DFT results

| compound | space group | case | theory | remark | result |
|---|---|---|---|---|---|
| Ru | P6$_3$/mmc | sheared along [1-100] on the (0001) plane with hydrostatic pressure held at 4 GPa, remaining stresses relaxed, stress and strain referenced to the hydrostatically compressed crystal | DFT (r2SCAN) | - | τ$_{true}$ at shear strain γ = 1.4% 2.88 GPa; τ$_{true}$ at shear strain γ = 3.5% 7.10 GPa; τ$_{true}$ at shear strain γ = 7% 13.4 GPa; τ$_{true}$ at shear strain γ = 10.5% 17.5 GPa; τ$_{true}$ at shear strain γ = 12.2% 18.5 GPa; τ$_{true}$ at shear strain γ = 14% 18.3 GPa |
| (111)-oriented silicon passivated with one hydrogen atom on each topmost atom | - | ordered monolayer of the alkyne C20H38 (Si-H* + R-C≡CH → Si-CH=CHR*, R = octadecyl) | r²SCAN+rVV10 on rev-vdW-DF2 geometries | not checked against measurements; a small difference, which magnifies errors | grafting energy per additional molecule between grafting densities of 3.13 and 3.91 nm⁻² (negative = favourable) -4.0 eV; grafting energy per additional molecule between grafting densities of 3.91 and 5.21 nm⁻² (negative = favourable) -1.0 eV |
| Hf atom adsorbed on the Al-terminated (112) surface of D0_22 Al$_3$Hf | - | topmost atoms moved to the most favorable positions found, as-cut periodicity retained | RPBE | the same calculation in r2SCAN missed its lab check on pure metals' adatoms; its lowest form is Hf on Al's site plus Al adatom; a lower path may exist; no saddle was resolved above the path's highest minimum; the saddle point is unconfirmed; uses lower magnetic states in which it wasn't relaxed | energy of the saddle point for diffusion perpendicular to [11-1] with respect to the unreconstructed defect 0.51 eV |
| *CH$_2$C(O)CHN(CH$_2$)CH$_2$O → *CH$_2$N(CH$_2$)CHC(CH$_2$)O + *O over Cu(111) | - | - | RPBE//rev-vdW-DF2 | - | activation energy from the adsorbed reactant 0.65 eV |